We ran r2SCAN meta-GGA on TaNiAl in Pnma and found that its bulk modulus is 191 GPa.
We ran r2SCAN meta-GGA on IrSi in P2_13 and found that its bulk modulus is 271 GPa.
We ran r2SCAN meta-GGA on MgMnO2(OH)2 in Pm and found that its bulk modulus is 139 GPa.
We ran r2SCAN meta-GGA on CoSi2 in Cmce and found that its bulk modulus is 198 GPa. Experimentally, CoSi2 (Fm-3m) has a bulk modulus of 158 GPa (298 K, 660 Å film on Si(100), from fitted C11 and C12, Brillouin scattering).
We ran r2SCAN meta-GGA on Rb2MoRu3As4 in C222 and found that its bulk modulus is 39 GPa.
When ZnCr2O2Cl4 in Cm is calculated with r2SCAN+rVV10, the bulk modulus is 31 GPa.
We ran r2SCAN+rVV10 on ordered CuI0.5Cl0.5 in P-4m2 and found that its bulk modulus is 52 GPa.
We ran r2SCAN meta-GGA on LaAu in Pnma and found that its bulk modulus is 72 GPa.
When rock-salt YN in Fm-3m is calculated with DFT (PBE), the bulk modulus is 159 GPa.
We ran r2SCAN meta-GGA on MnFeSn4 in P4/nbm and found that its bulk modulus is 66 GPa.
We ran r2SCAN+rVV10 on CsTaOF4 in P4/m and found that its bulk modulus is 34 GPa.
We ran r2SCAN meta-GGA on ZnZrTa2O8 in P2 and found that its bulk modulus is 178 GPa.
When Sr3Ge2O7 in I4/mmm is calculated with DFT (PBE), the bulk modulus is 130 GPa.
We ran DFT (PBE) on ScCrB4 in Cmmm and found that its bulk modulus is 222 GPa.
We ran r2SCAN meta-GGA on Tm6MnBi2 in P-62m and found that its bulk modulus is 59 GPa.
We ran r2SCAN meta-GGA on CsAg3O4 in P4/mmm (no spin) and found that its bulk modulus is 40 GPa.
When Cs3AgPt2Te4 in C2/m is calculated with r2SCAN meta-GGA, the bulk modulus is 27 GPa.
When Al2O2ClF in P2_1/m is calculated with r2SCAN+rVV10, the bulk modulus is 56 GPa.
When Sr2MgH6 in P-3m1 (no spin) is calculated with r2SCAN meta-GGA, the bulk modulus is 47 GPa.
When CeCo3B2 in P6/mmm is calculated with DFT (PBE), the bulk modulus is 211 GPa.
We ran r2SCAN+rVV10 on Cs2NaAu3As2 in R-3m and found that its bulk modulus is 26 GPa.
When Mg4Ir4BP in C2 (no spin) is calculated with r2SCAN meta-GGA, the bulk modulus is 129 GPa.
We ran r2SCAN meta-GGA on HfZrCo6B4 in P6/mmm and found that its bulk modulus is 261 GPa.
When W11B4P4 in P-4m2 is calculated with r2SCAN meta-GGA, the bulk modulus is 297 GPa.
When LiScSiO4 in Cmcm is calculated with r2SCAN meta-GGA, the bulk modulus is 142 GPa. When LiScSiO4 (olivine, Pnma) is measured, the bulk modulus is 118 GPa (single crystal, 300 K, isothermal, K' fixed at 4, high-pressure X-ray diffraction).
We ran r2SCAN meta-GGA on Th3HgN in Pm-3m and found that its bulk modulus is 101 GPa.
When TiTaCo in Fddd is calculated with DFT (PBE), the bulk modulus is 183 GPa.
When ScNi2Ga in Fm-3m is calculated with r2SCAN meta-GGA, the bulk modulus is 147 GPa.
We ran r2SCAN meta-GGA on Nb6AuCd in R-3m (no spin) and found that its bulk modulus is 171 GPa.
We ran r2SCAN meta-GGA on Gd2Ru6Zn11 in R-3m and found that its bulk modulus is 108 GPa.
We ran r2SCAN meta-GGA on Pd5CdSb in P4/mmm and found that its bulk modulus is 144 GPa.
We ran r2SCAN meta-GGA on Ca3AlN3 in Cmcm (no spin) and found that its bulk modulus is 91 GPa.